Computed values

formula	symmetry	case	theory	remark	⁶⁹Ga A-tensor eigenvalue of least magnitude [MHz]	intermediate-magnitude principal value of the ⁶⁹Ga hyperfine tensor [MHz]	largest-magnitude principal value of the ⁶⁹Ga hyperfine tensor [MHz]
wurtzite GaN	P63mc	O on N's site next to a vacancy of Ga, charge 0, spin 1, about Cs symmetry, nucleus: Ga with 4 N at 1.93 to 1.94 Å, 1.93 Å from the atom with the most spin, mean of 2 alike	HSE06 hybrid DFT	the ground state is unsure; the isotropic part lacks core polarization	-44.7	-49.6	-51.0